{"formula": "Ba5Sn3", "sg": "I4/mcm", "xc": "r2SCAN + spin-orbit coupling", "remark": "The undoped crystal's own electrons and holes change the coefficient by 10 μV/K or more up to 10²⁰ per cm³ at 300 K, up to 10²⁰ at 600 K and up to 10²¹ at 900 K, and the second set's often at heavier doping and lower temperature too. Those values hang on the overlap, and on giving electrons and holes the same relaxation time. r2SCAN can close a real gap. HSE06 gives these bands no gap", "undoped carriers of each sign (300 K) [per cm³]": 1.3e+20, "undoped carriers of each sign (600 K) [per cm³]": 2.1e+20, "undoped carriers of each sign (900 K) [per cm³]": 3.3e+20}
{"formula": "CuScSeS", "sg": "C2/m", "xc": "r2SCAN + spin-orbit coupling", "remark": "The undoped crystal's own electrons and holes change the coefficient by 10 μV/K or more up to 10¹⁸ per cm³ at 900 K, and the second set's often at heavier doping and lower temperature too. Those values hang on the gap, and on giving electrons and holes the same relaxation time. r2SCAN usually makes a gap too narrow. HSE06 gives these bands a gap of 1.63 eV", "undoped carriers of each sign (600 K) [per cm³]": 8.6e+15, "undoped carriers of each sign (900 K) [per cm³]": 4.3e+17}
{"formula": "DyMoB4", "sg": "Pbam", "xc": "r2SCAN + spin-orbit coupling", "remark": "The undoped crystal's own electrons and holes change the coefficient by 10 μV/K or more up to 10¹⁸ per cm³ at 300 K, up to 10¹⁹ at 600 K and up to 10²⁰ at 900 K, and the second set's often at heavier doping and lower temperature too. Those values, of which some even have their sign reversed, hang on the gap, and on giving electrons and holes the same relaxation time. r2SCAN usually makes a gap too narrow. In the DFT code and without spin-orbit coupling, HSE06 gives these bands a gap of 0.49 eV", "undoped carriers of each sign (300 K) [per cm³]": 1.5e+17, "undoped carriers of each sign (600 K) [per cm³]": 1e+19, "undoped carriers of each sign (900 K) [per cm³]": 5.6e+19}
{"formula": "AgP2", "sg": "No. 14", "xc": "HSE06 + spin-orbit coupling", "undoped carriers of each sign (600 K) [per cm³]": 2.5e+14, "undoped carriers of each sign (900 K) [per cm³]": 3.2e+16}
{"formula": "ordered CdTe0.75Se0.25", "sg": "No. 25", "xc": "r2SCAN + spin-orbit coupling", "remark": "The undoped crystal's own electrons and holes change the coefficient by 10 μV/K or more up to 10¹⁸ per cm³ at 900 K, and the second set's often at heavier doping and lower temperature too. Those values hang on the gap, and on giving electrons and holes the same relaxation time. r2SCAN usually makes a gap too narrow. HSE06 gives these bands a gap of 1.16 eV", "undoped carriers of each sign (600 K) [per cm³]": 3.5e+15, "undoped carriers of each sign (900 K) [per cm³]": 1.1e+17}
{"formula": "β-Ag2Te", "sg": "P21/c", "xc": "HSE06 + spin-orbit coupling", "undoped carriers of each sign (300 K) [per cm³]": 2.3e+18, "undoped carriers of each sign (600 K) [per cm³]": 8.7e+18, "undoped carriers of each sign (900 K) [per cm³]": 1.9e+19}
{"formula": "SrIr2P2", "sg": "No. 154", "xc": "HSE06 + spin-orbit coupling", "undoped carriers of each sign (300 K) [per cm³]": 4.5e+15, "undoped carriers of each sign (600 K) [per cm³]": 2.1e+18, "undoped carriers of each sign (900 K) [per cm³]": 2.2e+19}
{"formula": "Ti3Ni4Bi2Sb2", "sg": "No. 121", "xc": "HSE06 + spin-orbit coupling", "undoped carriers of each sign (300 K) [per cm³]": 2.4e+14, "undoped carriers of each sign (600 K) [per cm³]": 3.2e+17, "undoped carriers of each sign (900 K) [per cm³]": 5.1e+18}
{"formula": "Tl2SiSe3", "sg": "P-1", "xc": "r2SCAN + spin-orbit coupling", "undoped carriers of each sign (900 K) [per cm³]": 7.4e+15}
{"formula": "Cu2HgGeTe2Se2", "sg": "No. 5", "xc": "r2SCAN + spin-orbit coupling", "remark": "The undoped crystal's own electrons and holes change the coefficient by 10 μV/K or more up to 10¹⁹ per cm³ at 300 K, up to 10²⁰ at 600 K and up to 10²⁰ at 900 K, and the second set's often at heavier doping and lower temperature too. Those values, of which some even have their sign reversed, hang on the overlap, and on giving electrons and holes the same relaxation time. r2SCAN can close a real gap. HSE06 gives these bands a gap of 0.34 eV", "undoped carriers of each sign (300 K) [per cm³]": 7.2e+18, "undoped carriers of each sign (600 K) [per cm³]": 2.1e+19, "undoped carriers of each sign (900 K) [per cm³]": 4.6e+19}
{"formula": "MgCdSi2P4", "sg": "No. 82", "xc": "r2SCAN + spin-orbit coupling", "undoped carriers of each sign (900 K) [per cm³]": 2e+15}
{"formula": "α-Ta2C", "sg": "P-3m1", "xc": "r2SCAN + spin-orbit coupling", "remark": "The undoped crystal's own electrons and holes change the coefficient by 10 μV/K or more up to 10²¹ per cm³ at 300 K, up to 10²¹ at 600 K and up to 10²¹ at 900 K, and the second set's often at heavier doping and lower temperature too. Those values, of which some even have their sign reversed, hang on the overlap, and on giving electrons and holes the same relaxation time. r2SCAN can close a real gap. HSE06 gives these bands no gap", "undoped carriers of each sign (300 K) [per cm³]": 9.6e+20, "undoped carriers of each sign (600 K) [per cm³]": 1e+21, "undoped carriers of each sign (900 K) [per cm³]": 1.1e+21}
{"formula": "BaAg2Hg2O4", "sg": "No. 125", "xc": "r2SCAN + spin-orbit coupling", "undoped carriers of each sign (900 K) [per cm³]": 1.3e+16}
{"formula": "B2 AgF", "xc": "HSE06 + spin-orbit coupling", "undoped carriers of each sign (900 K) [per cm³]": 1.2e+17}
{"formula": "Zn2SnSiAs4", "sg": "I-4", "xc": "r2SCAN + spin-orbit coupling", "remark": "The undoped crystal's own electrons and holes change the coefficient by 10 μV/K or more up to 10¹⁸ per cm³ at 900 K, and the second set's often at heavier doping and lower temperature too. Those values hang on the gap, and on giving electrons and holes the same relaxation time. r2SCAN usually makes a gap too narrow. HSE06 gives these bands a gap of 1.31 eV", "undoped carriers of each sign (600 K) [per cm³]": 1.9e+15, "undoped carriers of each sign (900 K) [per cm³]": 1e+17}
{"formula": "Ba2ZrSe2S2", "sg": "I4/mmm", "xc": "r2SCAN + spin-orbit coupling", "remark": "The undoped crystal's own electrons and holes change the coefficient by 10 μV/K or more up to 10¹⁸ per cm³ at 600 K and up to 10¹⁹ at 900 K, and the second set's often at heavier doping and lower temperature too. Those values, of which some even have their sign reversed, hang on the gap, and on giving electrons and holes the same relaxation time. r2SCAN usually makes a gap too narrow. HSE06 gives these bands a gap of 1.03 eV", "undoped carriers of each sign (300 K) [per cm³]": 7.5e+13, "undoped carriers of each sign (600 K) [per cm³]": 1.5e+17, "undoped carriers of each sign (900 K) [per cm³]": 2.6e+18}
{"formula": "InSbSe2", "sg": "No. 166", "xc": "HSE06 + spin-orbit coupling", "undoped carriers of each sign (300 K) [per cm³]": 2.2e+19, "undoped carriers of each sign (600 K) [per cm³]": 4.5e+19, "undoped carriers of each sign (900 K) [per cm³]": 8.9e+19}
{"formula": "IrAsS4", "sg": "No. 12", "xc": "HSE06 + spin-orbit coupling", "undoped carriers of each sign (600 K) [per cm³]": 9.1e+15, "undoped carriers of each sign (900 K) [per cm³]": 4e+17}
{"formula": "BaZnBi2", "sg": "No. 139", "xc": "HSE06 + spin-orbit coupling", "undoped carriers of each sign (300 K) [per cm³]": 1.7e+20, "undoped carriers of each sign (600 K) [per cm³]": 2.3e+20, "undoped carriers of each sign (900 K) [per cm³]": 3.2e+20}
{"formula": "TlErSe2", "sg": "R-3m", "xc": "r2SCAN + spin-orbit coupling", "undoped carriers of each sign (900 K) [per cm³]": 2.8e+16}
{"formula": "Ba2GeP2", "sg": "P21/c", "xc": "r2SCAN + spin-orbit coupling", "remark": "The undoped crystal's own electrons and holes change the coefficient by 10 μV/K or more up to 10¹⁸ per cm³ at 600 K and up to 10¹⁹ at 900 K, and the second set's often at heavier doping and lower temperature too. Those values, of which some even have their sign reversed, hang on the gap, and on giving electrons and holes the same relaxation time. r2SCAN usually makes a gap too narrow. HSE06 gives these bands a gap of 0.94 eV", "undoped carriers of each sign (600 K) [per cm³]": 1.7e+17, "undoped carriers of each sign (900 K) [per cm³]": 3.3e+18}
{"formula": "BiGaSe3", "sg": "No. 40", "xc": "HSE06 + spin-orbit coupling", "undoped carriers of each sign (900 K) [per cm³]": 1.3e+16}
{"formula": "PtGeS", "sg": "Pca21", "xc": "r2SCAN + spin-orbit coupling", "remark": "The undoped crystal's own electrons and holes change the coefficient by 10 μV/K or more up to 10¹⁸ per cm³ at 900 K, and the second set's often at heavier doping and lower temperature too. Those values hang on the gap, and on giving electrons and holes the same relaxation time. r2SCAN usually makes a gap too narrow. HSE06 gives these bands a gap of 1.39 eV", "undoped carriers of each sign (600 K) [per cm³]": 2.7e+15, "undoped carriers of each sign (900 K) [per cm³]": 2.1e+17}
{"formula": "ScNiP", "sg": "No. 62", "xc": "r2SCAN + spin-orbit coupling", "remark": "The undoped crystal's own electrons and holes change the coefficient by 10 μV/K or more up to 10²⁰ per cm³ at 300 K, up to 10²⁰ at 600 K and up to 10²¹ at 900 K, and the second set's often at heavier doping and lower temperature too. Those values, of which some even have their sign reversed, hang on the overlap, and on giving electrons and holes the same relaxation time. r2SCAN can close a real gap. HSE06 gives these bands no gap", "undoped carriers of each sign (300 K) [per cm³]": 5.7e+19, "undoped carriers of each sign (600 K) [per cm³]": 1.5e+20, "undoped carriers of each sign (900 K) [per cm³]": 3.1e+20}
{"formula": "Be2GeSiAs4", "sg": "No. 82", "xc": "HSE06 + spin-orbit coupling", "undoped carriers of each sign (600 K) [per cm³]": 3e+14, "undoped carriers of each sign (900 K) [per cm³]": 2.8e+16}
{"formula": "AgCuIn2Te4", "sg": "No. 121", "xc": "HSE06 + spin-orbit coupling", "undoped carriers of each sign (300 K) [per cm³]": 8.9e+13, "undoped carriers of each sign (600 K) [per cm³]": 5.3e+16, "undoped carriers of each sign (900 K) [per cm³]": 7.2e+17}
{"formula": "MgCdTe2", "sg": "R3m", "xc": "r2SCAN + spin-orbit coupling", "undoped carriers of each sign (900 K) [per cm³]": 8.4e+14}
{"formula": "Ca3AsP", "sg": "No. 14", "xc": "HSE06 + spin-orbit coupling", "undoped carriers of each sign (900 K) [per cm³]": 1.4e+16}
{"formula": "Sr2SnBiP", "sg": "P21/m", "xc": "r2SCAN + spin-orbit coupling", "remark": "The undoped crystal's own electrons and holes change the coefficient by 10 μV/K or more up to 10¹⁹ per cm³ at 600 K and up to 10²⁰ at 900 K, and the second set's often at heavier doping and lower temperature too. Those values, of which some even have their sign reversed, hang on the gap, and on giving electrons and holes the same relaxation time. r2SCAN usually makes a gap too narrow. HSE06 gives these bands a gap of 0.40 eV", "undoped carriers of each sign (300 K) [per cm³]": 1.9e+16, "undoped carriers of each sign (600 K) [per cm³]": 1.2e+18, "undoped carriers of each sign (900 K) [per cm³]": 7.2e+18}
{"formula": "Er2NiAs2", "sg": "No. 194", "xc": "HSE06", "undoped carriers of each sign (300 K) [per cm³]": 6.5e+20, "undoped carriers of each sign (600 K) [per cm³]": 7.1e+20, "undoped carriers of each sign (900 K) [per cm³]": 7.9e+20}
{"formula": "Ba2ZnN2", "sg": "I4/mmm", "xc": "HSE06 + spin-orbit coupling", "undoped carriers of each sign (600 K) [per cm³]": 8.5e+14, "undoped carriers of each sign (900 K) [per cm³]": 9.6e+16}
{"formula": "delafossite CuTaN2", "sg": "R-3m", "xc": "HSE06 + spin-orbit coupling", "undoped carriers of each sign (900 K) [per cm³]": 1.5e+16}